Computed values

PET-OMat-S (machine-learned potential) predicts that Sn$_3$In$_6$Te$_{11}$Se (space group Cm, monoclinic) (remark: doubtful: it includes the strain energy of another functional's geometry) has a formation enthalpy of -0.28 eV atom⁻¹.
MACE-MPA-0 (machine-learned potential) gives Nb2Ru3Mo4 (space group P-3m1) a formation enthalpy of 0.07 eV atom⁻¹.
r2SCAN meta-GGA predicts that BaWN$_3$ (space group C2/m, monoclinic) has a formation enthalpy of -0.81 eV atom⁻¹.
r2SCAN meta-GGA predicts that CuAu-ordered InGaP$_2$ has a formation enthalpy of -0.42 eV atom⁻¹.
DFT (PBEsol) gives Cd3HgZnS5 (space group R3m) a formation enthalpy of -0.55 eV atom⁻¹.
SevenNet-0 (machine-learned potential) predicts that SrLaBiZrO$_6$ (space group R3, rhombohedral) has a formation enthalpy of -2.78 eV atom⁻¹.
mBEEF predicts that C6Br3I3 (space group C2/c) (remark: doubtful: it includes the strain energy of another functional's geometry) has a formation enthalpy of 0.20 eV atom⁻¹.
rMS-RPBEl gives Sc$_3$SnO$_2$ (space group P6$_3$/mmc, hexagonal) a formation enthalpy of -2.00 eV atom⁻¹.